Simulation summary

Crystal	Case	Method	Remark	Result
amorphous multicomponent oxide with In, Ga and Zn cations in a mole ratio of 1:3:6	O atom (bonded to 1 Ga and 3 Zn; 2.42 Å from the defect) at interstitial H (charge +1; as a hydroxyl; nearest metals Zn at 2.3 Å, Zn at 2.4 Å, Ga at 2.5 Å, Zn at 2.6 Å and Ga at 2.7 Å)	r2SCAN meta-GGA	such values missed their lab check; a learned potential made the glass; the sign means little, as η is near 1	¹⁷O C_Q 2.73 MHz; EFG asymmetry parameter η 0.91
indium zinc oxide (amorphous, 5 In per 1 Zn)	In atom (bonded to 5 O and 1 H; to 6 O without the defect; 2.04 Å from the defect) at an O vacancy holding two H (charge 0; as two H on metals; the missing O was bonded to 2 In and 1 Zn; nearest metals Zn at 2.0 Å, In at 2.2 Å, In at 2.5 Å, Zn at 2.7 Å and In at 3.5 Å)	LAK on r2SCAN geometries	such values missed their lab check, which had only other elements; a learned potential made the glass; includes a lasting rearrangement of the glass	C_Q (e²qQ/h) of ¹¹⁵In -118 MHz
intermediate species in the vapor-phase ligand exchange of ReF6 with AlI3 producing ReF5I and AlFI2	doublet (S = 1/2), with the breaking bond not yet broken and the forming bond already formed	ωB97X-D3(BJ)	-	distance between the Al and F atoms that become bonded in the reaction 1.75 Å; aluminum-fluorine bond order from Mayer analysis for the bond that the reaction forms 0.73
amorphous GeS2	reaction Ge-S + H2S → Ge-SH + H-S of one molecule with one Ge-S bond, lowest found in a search over such bonds	PBE0-D3(BJ) on r2SCAN+rVV10 geometries	the same calculation in r2SCAN+rVV10 missed its lab check on reaction energies; a learned potential made the glass; the attacked bond doesn't fully break	Δ_rE relative to the infinitely separated molecule and glass, negative if exoergic -1.04 eV
K atom inserted into amorphous Y2Si2O7	q = +1 e, averaged over the simulation cells	r2SCAN meta-GGA	not checked against measurements; a learned potential made the glass; a lower path may be missing	overall barrier to travel 10 Å from the most stable position 3.57 eV
amorphous InGaZnO4	O atom (neighbours Zn at 1.95 Å (which has 5 O), Ga at 2.06 Å (5 O), In at 2.10 Å (5 O), In at 2.21 Å (6 O); 2.57 Å from the defect) at an O vacancy with one H 2.9 Å away (charge 0; as H on metal; the missing O was bonded to 3 In and 1 Ga; the metals nearest to the vacant site are In at 1.8 Å, In at 2.2 Å, Ga at 2.2 Å, In at 3.4 Å and In at 3.6 Å)	HSE06 on r2SCAN geometries	not checked against measurements; a learned potential made the glass; it may ionize in a larger cell; this form is never the stable one in HSE06	¹⁷O a_iso -30.1 MHz; smallest-magnitude principal component of the oxygen-17 hyperfine interaction -20.0 MHz; intermediate-magnitude principal component of the oxygen-17 hyperfine interaction -20.5 MHz; ¹⁷O hyperfine principal value (largest in magnitude) -49.9 MHz
bare Ta(110)	ordered monolayer of the thiol C6H5F9S (R-SH → RS* + ½ H2, R = 1H,1H,2H,2H-perfluorohexyl), 3.72 molecules per nm², 2 per cell	r2SCAN+rVV10 on rev-vdW-DF2 geometries	not checked against measurements	monolayer formation energy per molecule from the uncoated substrate and the vapor (negative values favorable) -3.63 eV; bare-substrate work function 5.01 eV
H-covered (110) surface of diamond	neutral Ge atom on C's site, 1.07 nm² supercell	rev-vdW-DF2//r2SCAN+rVV10	r2SCAN+rVV10 missed its lab check	ΔE_seg, 5th atomic layer → surface layer (< 0 if favourable) -3.21 eV; layer-5-to-layer-2 segregation energy, counting atomic layers (negative means favourable) -1.16 eV; seg. energy (5th → 3rd atomic plane, negative if the 3rd is preferred) -0.29 eV; E_seg, L5 → L4 (negative if favorable) -0.06 eV